DFT results

Within scalar-relativistic Hartree-Fock, a pair of neutral Ru and Pb atoms in vacuum (lowest electronic state found, head-on collision, by centre-of-mass energy) (remark: not checked against measurements) is found to have a distance of closest approach at 1000 eV of 0.752 angstrom and a distance of closest approach at 3000 eV of 0.551 angstrom.